CH3CCHCCH2(a) → CH3CCHCCH(a) + H(a) on the Al-terminated (10-11) face of Ni2Al3 was studied in harmonic transition-state theory on r2SCAN+rVV10//rev-vdW-DF2 (remark: the same calculation in rev-vdW-DF2 missed its lab check on barriers), where its log10 of the forward rate constant in s⁻¹ (200 °C) equals 2.9, its log10 of the forward rate constant in s⁻¹ (300 °C) equals 4.7, its log10 of the forward rate constant in s⁻¹ (400 °C) equals 6.1 and its log10 of the backward rate constant in s⁻¹ (300 °C, per site at unit coverages) equals 2.6. the reaction SiF* → F* + Si* on Si-terminated tetragonal WSi2(112) precovered with 16.9 Si per nm² (surface cell area 1.24 nm²) was studied in harmonic transition-state theory on r2SCAN+rVV10//rev-vdW-DF2 (remark: the same calculation in rev-vdW-DF2 missed its lab check on clean surfaces' barriers; the surface itself rearranges; the layer rearranges into a lower form than its reference; the layer has a lower arrangement that the search missed; counts from the reactant's rearranged layer), where its log10 of the forward rate constant in s⁻¹ (200 °C) equals -5.3, its log10 of the forward rate constant in s⁻¹ (300 °C) equals -2.1 and its log10 of the forward rate constant in s⁻¹ (400 °C) equals 0.1. the reaction Ir(MeCp)(chd)* → Ir(cyclo[CH2CHCHCHCHCH])(MeCp)* + H* on Ir(211) precovered with 7.7 NH per nm² (1.82 nm² cell, chd: 1,3-cyclohexadiene) was studied in harmonic transition-state theory on optB88-vdW//rev-vdW-DF2 (remark: the same calculation in rev-vdW-DF2 missed its lab check on clean surfaces' barriers; an adsorbate's ring lies on the surface, and has nearly left its metal; the barrier may be far too high, as the path may not begin at the reactant's lowest pose; the barrier may be too low, as DFT didn't follow the whole path; DFT didn't follow the whole path; may be too fast, as any rise to the separated fragments isn't counted), where its log10 of the forward rate constant in s⁻¹ (200 °C) equals -1.1, its log10 of the forward rate constant in s⁻¹ (300 °C) equals 1.5 and its log10 of the forward rate constant in s⁻¹ (400 °C) equals 3.4. Within harmonic transition-state theory on optB88-vdW//rev-vdW-DF2, SiBr3CH3(ads) → SiBr3(ads) + CH3(ads) on TiSi(210) (Si termination, cell axes b < c < a) (remark: the same calculation in rev-vdW-DF2 missed its lab check on barriers; only an estimate, as no saddle converged) is found to have a log10 of the forward rate constant in s⁻¹ (200 °C) of 6.0, a log10 of the forward rate constant in s⁻¹ (300 °C) of 7.3, a log10 of the forward rate constant in s⁻¹ (400 °C) of 8.1, a log10 of the backward rate constant in s⁻¹ (300 °C, per site at unit coverages) of 1.4 and a log10 of the reaction probability per collision from the gas (300 °C) of -2.2. Within harmonic transition-state theory on RPBE//rev-vdW-DF2, the reaction Ru(hfac)2(CO)2* → Ru(CF3C(O)CC(CF3)O)(hfac)(CO)2* + H* on Ru(0001) precovered with 13.2 Al per nm² (1.59 nm² cell, hfac: hexafluoroacetylacetonate) (remark: the surface itself rearranges; an adsorbed state may be short-lived; the barrier may be too high, as the path starts above the reactants' lowest state; the layer rearranges into a higher form than its reference, and a lower one may exist; the search may have missed a lower arrangement of the layer; may be too fast, as any rise to the separated fragments isn't counted) is found to have a log10 of the forward rate constant in s⁻¹ (200 °C) of -6.1, a log10 of the forward rate constant in s⁻¹ (300 °C) of -2.8 and a log10 of the forward rate constant in s⁻¹ (400 °C) of -0.5. the reaction Ni(CH3CH(CH2)CH3)Cl* + H* → NiCl* + CH3CH(CH3)CH3* on Al-terminated NiAl(100) was studied in harmonic transition-state theory on r2SCAN+rVV10//rev-vdW-DF2 (remark: the same calculation in rev-vdW-DF2 missed its lab check on barriers), where its log10 of the forward rate constant in s⁻¹ (200 °C, per site at unit coverages) equals 1.9, its log10 of the forward rate constant in s⁻¹ (300 °C, per site at unit coverages) equals 3.9, its log10 of the forward rate constant in s⁻¹ (400 °C, per site at unit coverages) equals 5.4 and its log10 of the backward rate constant in s⁻¹ (300 °C, per site at unit coverages) equals 8.3. Within harmonic transition-state theory on rev-vdW-DF2, the decomposition Al(C2H5)2I* → Al(C2H5)I* + C2H5* on CuAl(001) in its η2 phase (Al/Cu-terminated, axes b < c < a) (remark: this method missed its lab check on barriers) is found to have a log10 of the forward rate constant in s⁻¹ (200 °C) of 11.2, a log10 of the forward rate constant in s⁻¹ (300 °C) of 11.5, a log10 of the forward rate constant in s⁻¹ (400 °C) of 11.7, a log10 of the backward rate constant in s⁻¹ (300 °C, per site at unit coverages) of 9.3 and a log10 of the reaction probability per collision from the gas (300 °C) of 0.0. bromine transfer from ScBr2* to the Sc/Si-terminated ScSi(010) surface (c < a < b axis convention) to give ScBr* and Br* was studied in harmonic transition-state theory on RPBE//rev-vdW-DF2, where its log10 of the forward rate constant in s⁻¹ (200 °C) equals 0.3, its log10 of the forward rate constant in s⁻¹ (300 °C) equals 2.5, its log10 of the forward rate constant in s⁻¹ (400 °C) equals 4.0 and its log10 of the backward rate constant in s⁻¹ (300 °C, per site at unit coverages) equals 8.3. Within harmonic transition-state theory on RPBE//rev-vdW-DF2, the reaction SiH3CH3* → CH3* + SiH3* on Co/Si-terminated CoSi(100) precovered with 3.2 Me-amd per nm² (1.56 nm² cell, Me-amd: N,N'-dimethylacetamidinate) (remark: it may split as it lands; the layer has a lower arrangement that the search missed; the reactant is unbound in this method, so this means little) is found to have a log10 of the forward rate constant in s⁻¹ (200 °C) of -4.1, a log10 of the forward rate constant in s⁻¹ (300 °C) of -1.2 and a log10 of the forward rate constant in s⁻¹ (400 °C) of 0.9. the decomposition of adsorbed Mo(C6H6)(CO)3 to adsorbed Mo(C6H6)(CO)2 and CO over the molybdenum (110) surface with 9.1 preadsorbed CO per square nanometer (surface cell area 1.75 nm²) was studied in harmonic transition-state theory on r2SCAN+rVV10//rev-vdW-DF2 (remark: the same calculation in rev-vdW-DF2 missed its lab check on clean surfaces' barriers; the barrier may be too high, as the path starts above the reactants' lowest state; may be too fast, as any rise to the separated fragments isn't counted), where its log10 of the forward rate constant in s⁻¹ (200 °C) equals -5.6, its log10 of the forward rate constant in s⁻¹ (300 °C) equals -2.2 and its log10 of the forward rate constant in s⁻¹ (400 °C) equals 0.2. CH2CH(ads) → CH2C(ads) + H(ads) on HfN(100) with mixed Hf/N termination was studied in harmonic transition-state theory on r2SCAN+rVV10//rev-vdW-DF2 (remark: the same calculation in rev-vdW-DF2 missed its lab check on barriers), where its log10 of the forward rate constant in s⁻¹ (200 °C) equals 0.9, its log10 of the forward rate constant in s⁻¹ (300 °C) equals 2.9, its log10 of the forward rate constant in s⁻¹ (400 °C) equals 4.3 and its log10 of the backward rate constant in s⁻¹ (300 °C, per site at unit coverages) equals 5.1. the reaction Al(N(CH3)2)3* → Al(N(CH3)2)2* + N(CH3)2* on Al-terminated θ-CuAl2(001) precovered with 21.9 Cu per nm² (surface cell area 1.83 nm²) was studied in harmonic transition-state theory on r2SCAN+rVV10//rev-vdW-DF2 (remark: the same calculation in rev-vdW-DF2 missed its lab check on clean surfaces' barriers; the surface itself rearranges; the layer has a lower arrangement that the search missed; the layer rearranges into a lower form than its reference; the layer is metastable; may be too fast, as any rise to the separated fragments isn't counted), where its log10 of the forward rate constant in s⁻¹ (200 °C) equals 6.0, its log10 of the forward rate constant in s⁻¹ (300 °C) equals 7.2 and its log10 of the forward rate constant in s⁻¹ (400 °C) equals 8.1. Within harmonic transition-state theory on optB88-vdW//rev-vdW-DF2, RuH2(PF3)4* dissociation to RuH(PF3)4* + H* on the (100) face of Al-terminated RuAl carrying 2.5 CH3 per nm² (surface cell area 1.61 nm²) (remark: the same calculation in rev-vdW-DF2 missed its lab check on clean surfaces' barriers; an adsorbed state may be short-lived; only an estimate, as no saddle converged; may be too fast, as any rise to the separated fragments isn't counted) is found to have a log10 of the forward rate constant in s⁻¹ (200 °C) of 13.0, a log10 of the forward rate constant in s⁻¹ (300 °C) of 13.1 and a log10 of the forward rate constant in s⁻¹ (400 °C) of 13.1. Within harmonic transition-state theory on r2SCAN+rVV10//rev-vdW-DF2, the reaction Co(cyclo[C(CHCH3)CHCHCHCH])(EtCp)* → Co(EtCp)* + cyclo[C(CHCH3)CHCHCHCH]* on Co(0001) (remark: the same calculation in rev-vdW-DF2 missed its lab check on barriers; its magnetic state may differ from rev-vdW-DF2's; an adsorbate's ring lies on the surface, and has nearly left its metal) is found to have a log10 of the forward rate constant in s⁻¹ (200 °C) of 6.4, a log10 of the forward rate constant in s⁻¹ (300 °C) of 7.5 and a log10 of the forward rate constant in s⁻¹ (400 °C) of 8.3. the surface reaction RhO(ads) → Rh(ads) + O(ads) on Rh(100) was studied in harmonic transition-state theory on RPBE//rev-vdW-DF2, where its log10 of the forward rate constant in s⁻¹ (200 °C) equals 10.4, its log10 of the forward rate constant in s⁻¹ (300 °C) equals 10.8, its log10 of the forward rate constant in s⁻¹ (400 °C) equals 11.2 and its log10 of the backward rate constant in s⁻¹ (300 °C, per site at unit coverages) equals 9.0. Within harmonic transition-state theory on RPBE//rev-vdW-DF2, the surface reaction SiH3CH3(ad) → CH3(ad) + SiH3(ad) on Si-terminated NbSi2(10-12) after deposition of 13.7 Si atoms/nm² (surface cell area 1.53 nm²) (remark: the layer has a lower arrangement that the search missed; the reactant is unbound in this method, so this means little) is found to have a log10 of the forward rate constant in s⁻¹ (200 °C) of -8.5, a log10 of the forward rate constant in s⁻¹ (300 °C) of -5.1 and a log10 of the forward rate constant in s⁻¹ (400 °C) of -2.7.